Simulation summary

A neutral S atom on As's site in clean (110) surface of GaAs (periodic surface cell, 1.35 nm²) was studied in HSE06-D3(BJ)//r2SCAN+rVV10 (remark: r2SCAN+rVV10 missed its lab check; its electronic state is in doubt; may include the trapping of the dopant's carrier), where its ΔE_seg from layer 6 to the surface layer, negative when the atom prefers the surface layer equals -1.03 eV, its segregation energy from the sixth atomic layer to the second atomic layer, negative if favourable equals -0.48 eV, its E_seg (layer 6 → layer 3), negative if favorable equals -0.27 eV and its energy of the atom in the fourth layer relative to the sixth layer equals -0.24 eV. A neutral Sn atom on Al's site in clean (110) surface of AlAs (periodic surface cell, 1.36 nm²) was studied in RPBE//r2SCAN+rVV10 (remark: r2SCAN+rVV10 missed its lab check), where its ΔE_seg from layer 6 to the surface layer, negative when the atom prefers the surface layer equals -1.05 eV, its segregation energy from the sixth atomic layer to the second atomic layer, negative if favourable equals -0.40 eV, its E_seg (layer 6 → layer 3), negative if favorable equals -0.33 eV and its energy of the atom in the fourth layer relative to the sixth layer equals -0.23 eV. A neutral Si atom on P's site in clean (110) surface of InP (periodic surface cell, 1.47 nm²) was studied in rev-vdW-DF2//r2SCAN+rVV10 (remark: r2SCAN+rVV10 missed its lab check), where its ΔE_seg from layer 6 to the surface layer, negative when the atom prefers the surface layer equals -0.19 eV, its segregation energy from the sixth atomic layer to the second atomic layer, negative if favourable equals -0.08 eV, its E_seg (layer 6 → layer 3), negative if favorable equals -0.01 eV and its energy of the atom in the fourth layer relative to the sixth layer equals -0.03 eV. Within RPBE//r2SCAN+rVV10, a neutral As atom on Sb's site in clean (110) surface of InSb (periodic surface cell, 1.80 nm²) (remark: r2SCAN+rVV10 missed its lab check) is found to have a ΔE_seg from layer 6 to the surface layer, negative when the atom prefers the surface layer of 0.13 eV, a segregation energy from the sixth atomic layer to the second atomic layer, negative if favourable of 0.00 eV, an E_seg (layer 6 → layer 3), negative if favorable of 0.06 eV and an energy of the atom in the fourth layer relative to the sixth layer of -0.01 eV. Within rev-vdW-DF2//r2SCAN+rVV10, a neutral Bi atom on P's site in clean (110) surface of InP (periodic surface cell, 1.47 nm²) (remark: r2SCAN+rVV10 missed its lab check) is found to have a ΔE_seg from layer 6 to the surface layer, negative when the atom prefers the surface layer of -1.12 eV, a segregation energy from the sixth atomic layer to the second atomic layer, negative if favourable of -0.19 eV, an E_seg (layer 6 → layer 3), negative if favorable of -0.17 eV and an energy of the atom in the fourth layer relative to the sixth layer of -0.03 eV. A neutral O atom on P's site in clean (110) surface of GaP (periodic surface cell, 1.25 nm²) was studied in r2SCAN+rVV10 (remark: this method missed its lab check), where its ΔE_seg from layer 6 to the surface layer, negative when the atom prefers the surface layer equals -1.20 eV and its segregation energy from the sixth atomic layer to the second atomic layer, negative if favourable equals -0.35 eV. A neutral B atom on Ga's site in clean GaP(110) (1.25 nm² cell) was studied in HSE06-D3(BJ)//r2SCAN+rVV10 (remark: r2SCAN+rVV10 missed its lab check), where its ΔE_seg from layer 6 to the surface layer, negative when the atom prefers the surface layer equals -0.14 eV, its segregation energy from the sixth atomic layer to the second atomic layer, negative if favourable equals -0.17 eV, its E_seg (layer 6 → layer 3), negative if favorable equals -0.06 eV and its energy of the atom in the fourth layer relative to the sixth layer equals -0.03 eV. A neutral Ge atom on Ga's site in clean (110) surface of GaAs (periodic surface cell, 1.35 nm²) was studied in RPBE//r2SCAN+rVV10 (remark: r2SCAN+rVV10 missed its lab check), where its ΔE_seg from layer 6 to the surface layer, negative when the atom prefers the surface layer equals -0.66 eV, its segregation energy from the sixth atomic layer to the second atomic layer, negative if favourable equals -0.11 eV, its E_seg (layer 6 → layer 3), negative if favorable equals -0.19 eV and its energy of the atom in the fourth layer relative to the sixth layer equals 0.04 eV. A neutral Se atom on Ge's site in (110) face of germanium capped with chlorine atoms (periodic surface cell, 1.36 nm²) was studied in rev-vdW-DF2//r2SCAN+rVV10 (remark: r2SCAN+rVV10 missed its lab check; includes the strain of a crowded layer), where its ΔE_seg from layer 6 to the surface layer, negative when the atom prefers the surface layer equals -0.90 eV, its energy of the atom in the fourth layer relative to the sixth layer equals -0.15 eV and its segregation energy from the sixth atomic layer to the top atomic layer, with that site's Cl released to the gas as ½ Cl2 (negative if favourable) equals -0.30 eV. Within r2SCAN+rVV10, a neutral C atom on Sb's site in clean (110) surface of AlSb (periodic surface cell, 1.61 nm²) (remark: this method missed its lab check) is found to have a ΔE_seg from layer 6 to the surface layer, negative when the atom prefers the surface layer of 0.06 eV, a segregation energy from the sixth atomic layer to the second atomic layer, negative if favourable of -0.37 eV, an E_seg (layer 6 → layer 3), negative if favorable of 0.07 eV and an energy of the atom in the fourth layer relative to the sixth layer of -0.07 eV. Within HSE06-D3(BJ)//r2SCAN+rVV10, a neutral Si atom on As's site in clean (110) surface of AlAs (periodic surface cell, 1.36 nm²) (remark: r2SCAN+rVV10 missed its lab check) is found to have a ΔE_seg from layer 6 to the surface layer, negative when the atom prefers the surface layer of -0.77 eV, an E_seg (layer 6 → layer 3), negative if favorable of -0.26 eV and an energy of the atom in the fourth layer relative to the sixth layer of -0.05 eV.